1. gaseous TaCl4(hfac), name: tetrachloro(hexafluoroacetylacetonato)tantalum: ωB97M-V//ωB97X-D3(BJ) C 2p share of the orbital emptied by vertical ionization 49 %, O 2p share of the orbital emptied by vertical ionization 37 %, Cl 3p share of the orbital emptied by vertical ionization 10 %, root-mean-square radius of the orbital emptied by vertical ionization 1.9 Å
2. gaseous Mn(EtCp)(OH), name: (ethylcyclopentadienyl)(hydroxo)manganese: ωB97M-V//ωB97X-D3(BJ) (remark: spin-contaminated) C 2p share of the orbital emptied by vertical ionization 80 %, Mn 3d share of the orbital emptied by vertical ionization 13 %, root-mean-square radius of the orbital emptied by vertical ionization 1.9 Å